Mo(110) surface with a 1/2 ML (2×1) oxygen overlayer in threefold sites, C atom (bonded to 3 H and Si; one of 2 alike) of intact adsorbed SiMe2(NMe2)2, surface coverage 0.89 nm⁻²
functional: r2SCAN ΔSCF on r2SCAN+rVV10 geometries
remark: its lab check passed, but had no case like this; the hole is probably overscreened in this small cell
C 1s core-electron binding energy (CEBE) from EF on a scale anchored to one measured line: 283.98 eV